- gas-phase Cl-loss channel [LaCl2(NiPr2)]⁺ → [LaCl(NiPr2)]⁺ + Cl: ωB97M-V//ωB97X-D3(BJ) (remark: not checked against measurements) fragmentation energy at 0 K 2.98 eV
- clean MgO(100), Sn atom (bonded to 4 N, and to O of the surface) of intact adsorbed Sn(NMe2)4, adsorbed at a surface density of 0.71 × 10¹⁴ per cm²: PBEsol ΔSCF on r2SCAN+rVV10 geometries (remark: its lab check passed, but had no case like this; its calibration, in a metal, may not carry over) Sn 3d5/2 core ionization energy (relative to the vacuum level of the surface with no adsorbate, calibrated using one experimental peak) 490.76 eV
- iridium monosilicide (Pnma), Pd in solid solution, element-rich limits at μ_i = μ_i(pure element) or where a vacancy formation energy reaches zero, other compounds neglected: DFT-r2SCAN (remark: not checked against measurements) Q_int (equilibrium, Ir-rich, from the most stable site) 3.39 eV, Q_int (equilibrium, Si-rich, from the most stable site) 4.86 eV
- hydroxylated monoclinic HfO2(001), with 7.6 bridging OH per nm², reacted AlCl3 (split into AlCl2 (on Hf and O) and Cl (on Hf)), coverage 0.95 per nm²: r2SCAN on r2SCAN+rVV10 geometries (remark: other products may be lower) adsorbate-induced vacuum level shift relative to the adsorbate-free surface 1.06 eV
- InP(110) surface carrying 10.9 adsorbed hydrogen atoms per nm², with no adsorbates beforehand, removal of one surface atom as InH3(g), surface unit cell of 1.47 nm²: rev-vdW-DF2//r2SCAN+rVV10 (remark: not checked against measurements; a rebuilt layer, which a real surface needn't reach; an upper bound) E_rem, lowest value among the sites found, any ligands sourced from the surface 2.41 eV
- clean (001) surface of germanium with 2×1 periodicity, reaction InCH3(g) → InCH3* (adsorption of a growth species), surface cell area 2.56 nm²: RPBE//r2SCAN+rVV10 (remark: not checked against measurements) adsorbate binding energy E_b (negative if bound) -1.11 eV
- amorphous oxide of Ga and Zn in the atomic ratio 1:5, H atom (neighbours Zn at 1.77 Å (which has 2 O), Zn at 1.80 Å (3 O); nearest O at 2.60 and 2.70 Å) at an O vacancy with one H 2.3 Å away (charge -1; as H on metal; the missing O was bonded to 1 Ga and 3 Zn; the metals nearest to the vacant site are Zn at 1.3 Å, Ga at 1.5 Å, Zn at 2.0 Å, Zn at 2.4 Å and Zn at 3.5 Å): DFT-r2SCAN (remark: such values missed their lab check, which had only other elements; a learned potential made the glass; metals trap two of the electrons, and in HSE06 such forms are almost never as stable as charge +1) ²H C_Q -0.029 MHz, quadrupolar asymmetry 0.65
- AlOs (Pm-3m), Br interstitial, most stable position, Br coordination: 2 Al + 4 Os, Br source: Br2(g): RPBE on rescaled r2SCAN geometries (remark: not checked against measurements; the small cell strains the interstitial, raising its energy) heat of solution without zero-point correction 8.20 eV, ZPE-corrected solution energy (ZPE from r2SCAN) 8.24 eV
- elemental rhodium (Fm-3m), randomly distributed substitutional V on Rh sites, 2.9 defects per 100 lattice sites: r2SCAN on PBEsol geometries electronic density of states at the Fermi energy, N(E_F) 1.1 states/(eV atom)
- tungsten thermal ALD on W(110), precursor W(C6H6)2, second reactant HI, third reactant H2, doses: 10 Pa for 2 s then 100 Pa for 10 s then 100 Pa for 10 s, with 5 s purges: a mean-field microkinetic model on optB88-vdW//rev-vdW-DF2 (worse than guessing on published processes) (remark: this model missed its lab check; the model has no sink for the precursor's carbon, so any that stays limits growth; no growth of W, with solid WC favoured; that may be false, as this functional puts deposition too far uphill; the lack of growth may be false, as a ligand can't leave in the model) net number of W atoms deposited per unit area per cycle at 100 °C 0.00 atoms/nm²
- bare Co(0001), ordered monolayer of the carboxylic acid C7H5F9O2 (R-COOH → RCOO* + ½ H2, R = 1H,1H,2H,2H-perfluorohexyl), 3.81 molecules per nm², 2 per cell: r2SCAN+rVV10 on rev-vdW-DF2 geometries (remark: not checked against measurements) average reaction energy per adsorbate (uncoated surface and gas as reference, negative = favourable) -1.59 eV, substrate workfunction (WF) before SAM deposition 5.12 eV
- Ga–O bond cleavage in the Ga silicate cluster model [Ga(OH)3-OSi(OH)3]⁻ by OH⁻ in aqueous solution, hydrolysis reaction, 3 additional explicit waters, etchant concentration 1 mol/L: LC-ωPBE-D3(BJ)/SMD//B3LYP-D4 (remark: this method missed its lab check; continuum solvation is poor at so high a charge; the metal has fewer neighbors than in many solids, so may react far more easily than its film; the metal may hold too few waters; ωB97M-V's barriers on metals are below measured ones; forms with a further bridge, which can be much lower, were left out) Gibbs free energy barrier at 25 °C (largest rise from the reactants or any preceding minimum) 33.4 kJ mol⁻¹, common logarithm of the transition-state theory (TST) rate per bond per second in 1 molar etchant at 25 °C 6.9
- Si0.5Ge0.5(100) passivated with OH on the Si end and H on the Ge end of every dimer, switching sides from one dimer to the next in the row, N atom (in C8H26N4Sn; bonded to 2 C and Sn; accepting an H bond from O) of reacted Sn(NMe2)4 (turned into C8H26N4Sn (with H2 from the slab, on Ge)), adsorbed at a surface density of 0.82 × 10¹⁴ per cm²: r2SCAN ΔSCF on r2SCAN+rVV10 geometries (remark: its lab check passed, but had no case like this; one random arrangement of the alloy; other products may be lower) N 1s core ionization energy (relative to the vacuum level of the surface with no adsorbate, calibrated using one experimental peak) 402.92 eV
- amorphous Ga-Zn oxide (Ga:Zn = 2:1), O atom (bonded to 3 Ga; 3.81 Å from the defect) at interstitial H (charge -1; as a hydroxyl; nearest metals Ga at 2.4 Å, Zn at 2.5 Å, Zn at 3.1 Å, Ga at 3.1 Å and Zn at 3.2 Å): HSE06 on r2SCAN geometries (remark: such values missed their lab check; a learned potential made the glass; it may ionize in a larger cell; metals trap two of the electrons) ¹⁷O QCC (C_Q) 4.89 MHz
- hafnium zirconate (Pc), N–Al complex (N_O–Al_Zr), polar orthorhombic polymorph, (001) planes occupied alternately by hafnium and zirconium, net charge -1, electron spin 1/2, at the oxygen position averaging 2.11 Å from 1 Hf and 2 Zr, symmetry close to C1: PBEsol on HSE06 geometries total spin-up minus spin-down population of the Al atoms 0.00 electrons, total spin-up minus spin-down population of the Hf atoms 0.00 electrons, total spin-up minus spin-down population of the N atoms 0.80 electrons, total spin-up minus spin-down population of the O atoms 0.20 electrons, total spin-up minus spin-down population of the Zr atoms 0.00 electrons
- reaction Ru(C6H6)(chd)* → Ru(cyclo[CH2CHCHCHCHCH])(C6H6)* + H* on Al-terminated RuAl(100) precovered with 16.1 H per nm², 1.61 nm² cell, chd: 1,3-cyclohexadiene: RPBE//rev-vdW-DF2 (remark: any barrier to entering the layer is left out; DFT didn't follow the whole path) transition-state energy relative to the gas-phase reactant 2.08 eV
- freestanding (10-10)-oriented film of wurtzite ZnO (P63mc, 6 cation layers thick), 2×1 cell, bare, 1 Be_Zn per 34 Å² cell, dopants in the middle layers: one-shot HSE06 on r2SCAN+rVV10 orbitals and geometries (remark: not checked against measurements; the k-mesh can miss a band edge) ionisation energy on the higher-vacuum-level side 7.06 eV, ionization energy of the surface with the lower vacuum level 6.97 eV, electron affinity referenced to the higher of the slab's two vacuum levels 4.53 eV, electron affinity χ at the face with the lower vacuum level 4.44 eV, computed band gap (counting any surface states) 2.53 eV
- V at the Σ3 symmetric tilt boundary with (112) boundary plane and [1-10] tilt axis in fcc Cu, solute coverage of one atom per 0.63 nm²: DFT-r2SCAN (remark: this method missed its lab check) segregation energy at the preferred site with respect to the substitutional position in bulk Cu (negative = exothermic) -0.17 eV
- CH2CHCH2O(ads) → CH2CHCH2(ads) + O(ads) on the Ni(111) surface: harmonic transition-state theory on optB88-vdW//rev-vdW-DF2 (remark: the same calculation in rev-vdW-DF2 missed its lab check on barriers) log10 of the rate constant of the forward reaction in s⁻¹ at 200 °C 8.6, log10 of the rate constant of the forward reaction in s⁻¹ at 300 °C 9.4, log10 of the rate constant of the forward reaction in s⁻¹ at 400 °C 10.0, log10 k_b (s⁻¹ per site, unit coverages) at 300 °C 3.2
- dissociation of adsorbed TaBr5 into adsorbed TaBr4 and Br on the Cl-covered, Si-terminated TaSi2(10-12) surface (7.9 Cl nm⁻²), 1.53 nm² surface supercell: RPBE//rev-vdW-DF2 (remark: the surface itself rearranges; counts from the reactant's rearranged layer; the top may be too high, as its layer is in a higher form than the reactant's; may include a further rebuilding of the surface; the clean surface was searched harder than the layer; it binds differently on the clean surface) transition-state energy relative to that on the clean surface, both referenced to the gas phase 1.73 eV
- wurtzite ZnO co-doped with Na (8.33% of cation sites) and Y (8.33% of cation sites), stress-free, single Zn40Na4Y4O48 special quasirandom structure, collective polarization reversal through the hexagonal-BN-like intermediate: r2SCAN+rVV10 average volume per cation in the transition-state structure 23.68 Å^3, transition-state c/a ratio 1.302, computed band gap (at the transition state) 1.43 eV
- interstitial O near the interface of amorphous ZrO2 on amorphous Al2O3, 4.4 Å into the amorphous ZrO2 from interface 2, bonded to 2 O + 1 Zr at charge +2, bonded to 3 Zr at charge -2: HISS (remark: one site in one model; includes a wider rearrangement of the stack; the defect moves or rebonds away from this site; its depth differs with its charge; the same calculation in HSE06 missed its lab check) thermodynamic charge-state transition energy (0/-2) measured from the valence band top of amorphous ZrO2 2.29 eV
- IGZO (R3m), substitutional Rh impurity at the In site, direction-averaged, ordered cell, neutral charge state, n_def = 1×10^20 cm^-3: HSE06 (partly with r2SCAN force constants) + T-matrix and Boltzmann transport (remark: the same calculation in r2SCAN missed its lab check; the real, disordered material conducts heat much less well) thermal conductivity (lattice part, 200 K) 40.1 W m-1 K-1, thermal conductivity (lattice part, 400 K) 16.6 W m-1 K-1, thermal conductivity (lattice part, 600 K) 10.4 W m-1 K-1
- antiferrodistortive strontium titanium trioxide, substitutional Ir impurity at the Ti site, charge +1, spin 1, about C1 symmetry, nucleus: Ti with 6 O at 1.86 to 2.11 Å, 3.99 Å from the atom with the most spin, mean of 2 alike: r2SCAN on HSE06 geometries (remark: not checked against measurements; some of the distortion may be the host's own) C_Q(⁴⁷Ti) 17.8 MHz
- amorphous oxide of In and Zn in the atomic ratio 1:2, O atom (of those within 4 Å) whose 1s level changes most at an O vacancy (charge 0): HSE06 ΔSCF on r2SCAN geometries (remark: not checked against measurements; a learned potential made the glass; some sites may ionize in a larger cell; some sites aren't minima in HSE06; some sites include a lasting rearrangement of the glass) O 1s core-level shift (CLS) from the mean O 1s binding energy of the defect-free film, averaged over the 9 sites with 1 In and 3 Zn nearest neighbours -0.06 eV
- columbium (Im-3m), Ir substitutional: RPBE on r2SCAN geometries (remark: not checked against measurements) solution energy of Ir relative to bulk Ir -1.75 eV
- one adsorbed Ni atom on a (111)-oriented Pt substrate compressed by 1.5% along both in-plane directions: DFT-PBEsol (remark: the same calculation in r2SCAN+rVV10 missed its lab check on metal adatoms) atomic adsorption energy with respect to the isolated atom (negative means binding) -4.325 eV
- HfO2/Si(001), O atom (bonded to 1 Si at 1.64 Å and 1 Hf at 2.02 Å with an angle of 140°; 4.0 Å from the defect's centre; 0.8 Å into the amorphous HfO2 from the interface) at a Si dangling bond (backed by three Si) with N in place of the Si (charge 0; 1.2 Å into the Si from the interface) in a stack: PBEsol ΔSCF on HSE06 geometries (remark: atoms' shifts narrowly missed their lab check; one small model of the interface) O 1s chemical shift relative to the same atom in the absence of the defect -0.42 eV, initial-state term of ΔE_B(O 1s) relative to the same atom in the defect-free model -0.46 eV, contribution of final-state screening to the oxygen 1s XPS shift compared with the same atom without the defect 0.04 eV
- HCOO adsorbed on Ru(0001) precovered with 2.5 acac per nm², 1.59 nm² cell, acac: acetylacetonate: rev-vdW-DF2 d_min(O–Ru), adsorbate O to surface Ru 2.13 Å, max. O-C bond length (adsorbate) 1.27 Å, C-H bond length of the adsorbed species 1.11 Å
- (NH2 + H)/GaN(10-10) (one Ga-NH2 bond per top Ga, one N-H bond per top N), Cl atom (bonded to Hf; one of 2 alike) of intact adsorbed HfCl4, adsorbed at a surface density of 1.01 × 10¹⁴ per cm²: HSE06 ΔSCF on r2SCAN+rVV10 geometries (remark: its lab check passed, but had no case like this) Cl 2p3/2 core ionization energy (relative to the vacuum level of the surface with no adsorbate, calibrated using one experimental peak) 202.52 eV
- amorphous ZrF4, top Zr atom (originally bonded to 6 F) carrying 1 PMe3, 1.39 nm² cell: r2SCAN+rVV10 (remark: one site of one small amorphous model) Bader charge on Zr 2.78 e, total Bader charge of the ligands 0.28 e, outward shift of the Zr atom 0.04 Å, shortest surface bond of the Zr atom 2.05 Å, number of bonds still linking the Zr atom to the surface 5
- gas-phase reaction SiH3Ph → SiH2 + C6H6: PBE0-D3(BJ) (remark: not checked against measurements) one-step entropy change on activation at 298 K and 1 bar -3 J/(mol K)